Calculated properties

Calculations on oxygen vacancy in amorphous In–Zn–O (In:Zn = 1:2) (156-atom sample no. 1) with HSE06 (relaxed in HSE06) (remark: a learned potential made the glass; not checked against measurements; the highest saddle's energy is only estimated) yield a migration energy for long-range transport measured from the global-minimum site, charge state +2 of 1.30 eV.
Calculations on hexagonal SrPd5 (space group No. 191) with HSE06 (remark: not checked against measurements; this method has a lower state, which isn't used) yield an A_FS (sum of spin-up and spin-down) of 27.0 Å⁻², a ⟨v_F⟩ of 5.74 ×10⁵ m/s and a density of states at the Fermi level of 0.673 states/(eV atom).
With a collision-limit estimate on r2SCAN-D4//PBE0-D3(BJ), we obtain for the gas-phase reaction BH3(AsH3) → BH3 + AsH3 (remark: not checked against measurements) a maximum possible log10 k∞ at 200 °C, k∞ in s⁻¹ of 8.5, a maximum possible log10 k∞ at 300 °C, k∞ in s⁻¹ of 10.0 and a maximum possible log10 k∞ at 400 °C, k∞ in s⁻¹ of 11.0.
With rev-vdW-DF2, we obtain for PF3 on P/Ru(0001) at an P precoverage of 5.9 atoms/nm² (1.02 nm² cell) (remark: the surface itself rearranges; an adsorbed state may be short-lived) a net Bader charge of the adsorbate of -0.07 e, a ΔΦ_ads of 0.07 eV and a highest harmonic vibrational frequency of the adsorbate of 807 cm⁻¹.
Calculations on the gas-phase dissociation PbI2 → PbI + I with B2GP-PLYP-D3(BJ)//ωB97X-D3(BJ) (remark: not checked against measurements) yield a BDE at 0 K of 2.38 eV.
Calculations on interstitial fluorine in amorphous InGaZnO4 quenched at 3 K/ps (at a site where it rests at charge -1 as a fluoride ion, with F bonded to Zn at 2.09 Å, Ga at 2.13 Å, In at 2.32 Å, Fermi level at the conduction band minimum, against ½F2) with DD-PBE0 (remark: a learned potential made the glass; not checked against measurements; one site in one model) yield a formation energy in charge state -1 of -3.42 eV.
Calculations on gaseous GeHMe3 (name: trimethylgermane) with ωB97X-D3(BJ) yield a Hirshfeld charge on Ge of 0.36 e, a Hirshfeld partial charge on the terminal hydrogen bound to the central germanium of -0.08 e and a net charge on each methyl ligand from Hirshfeld population analysis of -0.09 e.
Calculations on Ag replacing Sn in alpha-SnO (space group No. 129) with DD-RSH-CAM (remark: this method missed its lab check) yield a highest thermodynamically stable charge state of 0.00 e and a minimum stable charge state of -1 e.
With rev-vdW-DF2, we obtain for adsorbed CHCOH on Ni(111) a smallest bond length between C of the adsorbate and Ni of the surface of 1.95 Å, an intra-adsorbate C–H bond length of 1.10 Å, an internal C-C bond length of the adsorbate of 1.42 Å, an intra-adsorbate C–O bond length of 1.36 Å and an intra-adsorbate O–H bond length of 0.98 Å.
Calculations on the etch step (*O)3ZrF + HCl(g) → (*O)2ZrClF···*OH (HCl adding across the Zr-O back bond; Zr in place of the reacting Si atom) on (101) surface of α-cristobalite SiO2 with a single-silanol density of 4.9 nm⁻² (1.63 nm² cell) with r2SCAN+rVV10 (remark: not checked against measurements; a lower adsorbed state, with the proton already passed, may exist) yield an E_ads = E(surface + reactant) − E(surface) − E(reactant) of -0.50 eV.
Calculations on the aqueous-phase oxidation of GeH(SiH3)2-SiH3 (a model cluster for SiGe) with H2O2 at the Ge-Si bond (3 further explicit waters, etchant at 1 mol/L, one-step oxidation) with B3LYP-D4/C-PCM (remark: this method missed its lab check; ωB97M-V's barriers for Ge and SiGe are far above those from measured etch rates) yield a Gibbs free energy increase at 25 °C between the two points that define the ωB97M-V barrier of 128.4 kJ/mol.
Calculations on Si replacing N in h-BN with r2SCAN+rVV10 with HSE06 band edges + a polaron self-interaction correction (remark: may be too deep; the host's gap may be too narrow; this method missed its lab check) yield a trap level E_t − E_v (1-/0) of 3.03 eV and a trap depth E_c − E_t (1-/0) of 2.48 eV.
Calculations on an aluminum adatom on tantalum (110) with r2SCAN+rVV10 (remark: this method missed its lab check on barriers) yield an activation energy for adatom hopping along the easiest direction of 0.390 eV.
Calculations on interstitial Ar in TiN (space group Fm-3m) (most stable site, Ar takes a site of N and pushes that atom out, Ar next to 6 N and 6 Ti, host N displaced off the lattice sites, Ar taken from Ar gas) with r2SCAN (remark: not checked against measurements; the small cell strains the interstitial, raising its energy) yield a solution energy without ZPE correction of 14.78 eV and a ZPE-corrected solution energy of 14.84 eV.
With transition-state theory on rev-vdW-DF2 on r2SCAN+rVV10 geometries, we obtain for one HF molecule in amorphous Si-O-C network in which 9% of the atoms are C and none are H (model stoichiometry Si42C10O64) (remark: not checked against measurements; the glass is a bond-switching model; may hold only below about 10^3 Pa; for the intact gas, which may also react with the glass; uncertain by an order of magnitude or more; a real film may be far more permeable; in some cells a lower path may be missing, or one of the path's saddles is unconfirmed, so the barrier may be too low) a log10 of the permeability coefficient in mol/(m·s·Pa) at infinite dilution and 25 °C, median over 5 simulation cells of -14.4.
With r2SCAN, we obtain for HfO2 (Pca2₁) ((111) film at -1% biaxial strain) (remark: not checked against measurements) a cell parameter a of 5.222 Å, a b-axis lattice parameter of 5.011 Å and a c of 5.043 Å.